First-principles data

Compound & Case & Functional & Remark & Result \\
\hline
isolated system of one neutral fluorine atom and one neutral argon atom & lowest state identified, atoms colliding head-on, vs. initial relative kinetic energy & scalar-relativistic Hartree-Fock & not checked against measurements & r_min at 1 eV 2.029 Å; r_min at 3 eV 1.709 Å; r_min at 10 eV 1.321 Å; r_min at 30 eV 1.013 Å; r_min at 100 eV 0.767 Å; r_min at 300 eV 0.572 Å \\
isolated system of one neutral palladium atom and one neutral cadmium atom & lowest state identified, atoms colliding head-on, vs. initial relative kinetic energy & scalar-relativistic LDA & not checked against measurements & r_min at 1000 eV 0.703 Å; r_min at 3000 eV 0.508 Å \\
isolated system of one neutral zinc atom and one neutral cadmium atom & lowest state identified, atoms colliding head-on, vs. initial relative kinetic energy & scalar-relativistic PBE0 & not checked against measurements & r_min at 1000 eV 0.623 Å; r_min at 3000 eV 0.4512 Å \\
isolated system of one neutral chromium atom and one neutral indium atom & lowest state identified, atoms colliding head-on, vs. initial relative kinetic energy & scalar-relativistic LDA & not checked against measurements & r_min at 1 eV 2.006 Å; r_min at 3 eV 1.869 Å; r_min at 10 eV 1.636 Å; r_min at 30 eV 1.384 Å; r_min at 100 eV 1.095 Å; r_min at 300 eV 0.834 Å \\